First-principles data

Compound & Space group & Case & expt. & Functional & Remark & Result \\
\hline
(11$\bar{2}$0) ordered AlP$_{0.5}$As$_{0.5}$ surface & R3m & 5.9-Å-thick slab & - & PBE & - & EA 5.18 eV \\
ordered Sn$_{0.5}$Ge$_{0.5}$Se$_2$ & C2/m & sheet, 3-layer stack & - & LDA & - & cleavage energy E$_{cl}$ 0.31 J/m2 \\
trigonal Te & P3$_2$21 & neutral interstitial H atom (H$_{\mathrm{i}}$), cell size N$_{atoms}$ = 27 & undoped Te (hexagonal, P3121): band gap 0.32 eV (electrical conductivity) & PBE & - & theoretical largest E$_g$ near the Fermi energy 0.297 eV; theoretical HOMO-LUMO gap 0.000 eV \\
Zn$_5$SSe$_2$Te$_2$ & Cm & neutral Se-on-Te antisite defect (SeTe) (site 1 of 2), 30-site supercell, all Δμ = 0 relative to the elemental phases & - & PBEsol & - & defect formation enthalpy ΔH$_f$ -0.67 eV \\
(110) chalcopyrite-type ZnGeP$_2$ surface & - & 5.8-Å-thick slab & - & PBE+D3 & doubtful: it includes the strain energy of another functional's geometry & surface energy per unit area 1.04 J/m2 \\
NaIn$_2$ & P6/mmm & - & - & PBE & - & mean atomic volume 27.2 A^3/atom \\
(10$\bar{1}$0) ThRhAl surface & P$\bar{6}$2m & 12.3-Å-thick slab & - & r2SCAN & - & near-Fermi-level density of states (DOS, window half-width ≈ 0.2 eV) 0.633 states/eV per atom \\
MgCoGeO$_4$ & Imma & neutral Ge vacancy (VGe), 28-site supercell, all Δμ = 0 relative to the elemental phases & - & PBEsol & doubtful & defect formation enthalpy ΔH$_f$ 4.56 eV \\